DFT results

Task: estimate the ωB97M-V//r²SCAN+rVV10 result for RuCp2 adsorbed on bare bixbyite In2O3(111) (non-dissociative adsorption, θ = 0.56 nm⁻²) (remark: not checked against measurements).
Answer: adsorbate binding energy E_b (more negative = stronger binding) -1.17 eV

Task: estimate the r²SCAN+rVV10 result for perovskite CaTiO3 with 4 Ti replaced by Zr in a supercell of 8 formula units (one SQS supercell relaxed to zero stress, P1 symmetry, pseudocubic a ≤ b ≤ c) (remark: this method missed its lab check; the cell is polar, so this may be a frozen ferroelectric's response).
Answer: a-axis soft-mode frequency 76 cm⁻¹, soft phonon frequency for polarization along b 201 cm⁻¹, c-axis soft-mode frequency 109 cm⁻¹, relative contribution of the soft mode to the lattice dielectric constant along a 0.43, relative weight of the soft mode in the phonon part of the permittivity (E ∥ b) 0.14 and fraction of the c-axis ionic permittivity due to the soft mode 0.08

Task: estimate the transition-state theory on rev-vdW-DF2//r²SCAN+rVV10 result for the reaction Hf(NEtMe)4 → Hf(NEtMe)3* + NEtMe* (Hf(NEtMe)4 = tetrakis(ethylmethylamido)hafnium) at a full inhibitor layer of ethanol (bound by EtOH → C2H5O* + ½ H2; 5.7 per nm²), less one molecule per cell, on bare Ru(0001) (1.57 nm² cell, gas at 10 Pa) (remark: not checked against measurements; a product has no bond to the surface, and might desorb; from a constrained structure, not a true saddle; includes a rearrangement of the surface; the inhibitors move aside, over an unknown barrier; the product can fall back, so it assumes a further step that takes 1 s; with estimated vibrations).
Answer: log10 of the site-normalised net rate (s⁻¹) at 150 °C, parallel reactions not considered -13.2, log10 of the site-normalised net rate (s⁻¹) at 250 °C, parallel reactions not considered -12.0 and log10 of the site-normalised net rate (s⁻¹) at 350 °C, parallel reactions not considered -11.5

Q: What does rev-vdW-DF2//r²SCAN+rVV10 give for the reaction HF(g) → HF(surface, split or whole) on Si(111), with one H on each top Si atom, after adsorbing 1.7 HF per nm² (1.15 nm² cell) (remark: r2SCAN+rVV10 missed its lab check on metals; a rebuilt layer, which a real surface needn't reach)?
A: The ΔE_r averaged over coverage from 0 to this value is -0.81 eV and the average ΔE of reaction over the coverage range from 0.9 per nm² to the present coverage is -1.18 eV.

Q: What does PBEsol ΔSCF on r²SCAN geometries give for a substitutional N impurity at the O site adjacent to a substitutional Ge impurity at the Si site (N_O–Ge_Si) in alpha-quartz SiO2 (P3221) (charge -1, atom: Ge with 1 N at 1.72 Å and 3 O at 1.78 to 1.79 Å, part of the defect) (remark: such values missed their lab check)?
A: The Ge 2p core-level binding energy shift relative to substitutional Ge on the Si site in charge state 0 is -2.25 eV.

Task: estimate the LAK on r²SCAN geometries result for an O atom (bonded to 1 Ga and 3 Zn; 2.96 Å from the defect) at an O vacancy holding one H (charge +1; as H on metal; the missing O was bonded to 2 In, 1 Ga and 1 Zn; nearest metals Ga at 1.7 Å, In at 2.4 Å, Zn at 2.6 Å, In at 2.8 Å and Zn at 3.2 Å) in InGaZnO4 in the amorphous phase (remark: such values missed their lab check; a learned potential made the glass).
Answer: NQCC C_Q for ¹⁷O -3.84 MHz

Task: estimate the r²SCAN+rVV10 result for the fluorinated α-Al2O3(0001) surface bearing 15.3 bridging F/nm², after 0.7 O/nm² were each substituted by 2 F (A = 1.37 nm² per surface cell) (remark: a rebuilt layer, which a real surface needn't reach).
Answer: initial-state mean Bader charge of the surface aluminum atoms that go on to bond 1 added F 2.60 e, average Bader charge on surface Al atoms with 1 added F, after surface modification 2.61 e, avg. length of intact Al–F/Al–O back bonds, before modification, surface Al binding 1 added F 1.900 Å and average length of intact back bonds to F and O after modification, for surface Al bonded to 1 added F 1.872 Å

Q: What does r²SCAN+rVV10//rev-vdW-DF2 give for the surface reaction pentane-2,4-dionate(a) → CH3C(O)CC(CH3)O(a) + H(a) over Al/Rh-terminated RhAl(110) (acac: acetylacetonate) (remark: not checked against measurements)?
A: The reaction energy at infinite separation of the adsorbed species is -0.21 eV.

Q: What does HSE06-D3(BJ)//r²SCAN+rVV10 give for the etch step (*N)2(*NH)Si(NH2) + HF(g) + NH3(g) → (*N)(*NH)SiF(NH2) + *NH + NH3(g) (HF breaking the Si-N back bond (to *N), with NH3 as the proton's relay) on β-Si3N4(0001) with a NH2 coverage of 6.0 nm⁻² and a NH coverage of 6.0 nm⁻² (A = 1.50 nm² per surface cell) (remark: not checked against measurements)?
A: The initial-state coadsorption energy E_coads for both molecules (negative values indicate binding) is -1.17 eV.

Q: What does GGA-PBEsol give for a cluster of 6 Al atoms on adsorbate-free tetragonal W2N(001) isostructural with β-Mo2N (most favorable stacked or standing-up configuration) (remark: the surface is metastable, as it has a lower form)?
A: The shortest Al-Al internuclear distance in the cluster is 2.56 Å, the minimum distance to surface N atoms is 1.98 Å, the cluster charge by Bader (QTAIM) partitioning is 3.58 e, the cluster net spin magnetic moment from Hirshfeld analysis is 0.0 μB and the E_adh (vs. isolated cluster at its as-adsorbed geometry, positive if bound) is 15.82 eV.

Task: estimate the r²SCAN+rVV10 result for one HCl molecule in BPSG oxide with atomic ratios B/Si = 3/14 and P/Si = 2/14 (simulation cell Si28B6P4O75) (at the saddle point in the ring of 5 Si, 1 B, 1 P and 7 O atoms forming one cell's bottleneck, centered 2.17 Å from the closest atom of the undeformed glass, with a closest contact of 1.82 Å between H and O) (remark: the glass is a bond-switching model; for the intact gas, which may also react with the glass).
Answer: atoms-in-molecules (AIM) net molecular charge 0.01 e, molecular bond distance d_mol 1.331 Å, maximum displacement d_max of any glass atom 0.81 Å and strain energy E_strain of the host glass 0.80 eV

Task: estimate the PBEsol with spin–orbit coupling + Landauer transport result for the bcc W(110)–bcc Mo(110)–bcc W(110) double-interface system with 2 Mo planes (bottom-up layer order, up to 0.4% applied strain, close-packed rows parallel) (remark: the same calculation in r2SCAN missed its lab check on sharp joins of pure metals; an idealized interface).
Answer: ASR (area-specific resistance) 0.274 fΩ m², mean electron reflection probability 17.0 % and Landauer conductance per unit cross-sectional area 0.6181 ×10¹⁵ S/m²

Task: estimate the HSE result for O-deficient, Sc-doped monoclinic Hf0.5Zr0.5O2 (P21/c), 12.5% of cation sites holding Sc and 3.12% of O sites empty for charge neutrality (zero external stress, random alloy modelled by one Hf14Zr14Sc4O62 SQS) (remark: not checked against measurements).
Answer: tr(ε_∞)/3 4.29

Task: estimate the r²SCAN+rVV10 result for O-deficient, Ca-doped monoclinic Hf0.5Zr0.5O2 (P21/c), 3.12% of cation sites holding Ca and 1.56% of O sites empty for charge neutrality (epitaxially strained to the (111) plane of the polar phase at -1% biaxial strain, in its own lowest-energy orientation, single Zr16Hf15CaO63 SQS) (remark: the monoclinic phase is strongly distorted).
Answer: CN_eff(Ca) 5.8, mean bond length of calcium atoms 2.280 Å, CN_eff(Hf) 6.3, mean bond length of hafnium atoms 2.110 Å, CN_eff(Zr) 6.3 and mean bond length of zirconium atoms 2.129 Å

Q: What does r²SCAN+rVV10 give for wurtzite AlN doped with 29.2% Sc on the cation sites (σ = 0, monodomain, single SQS configuration, Al34Sc14N48)?
A: The piezoelectric stress coefficient e33 is 2.32 C/m², the piezoelectric stress coefficient e31 is -0.73 C/m², the piezoelectric stress coefficient e15 is -0.26 C/m² and the e31,f piezoelectric coefficient of a substrate-clamped film is -2.04 C/m².

Q: What does GGA-PBEsol give for perovskite SrTiO3 with 4 Sr replaced by Ca in a supercell of 8 formula units (one quasi-random cell, (001) film at -3% biaxial strain, space group P42mc, pseudocubic axes a ≤ b) (remark: not checked against measurements; the perovskite cell's tilts and polarity may come from its cation order; for one orientation of the dopants; the cell is polar, so this may be a frozen ferroelectric's response; omits the quantum motion that keeps real SrTiO3 non-polar; includes local shifts around the defects)?
A: The ionic polarization P_ion (nominal charges) is 48.3 μC/cm².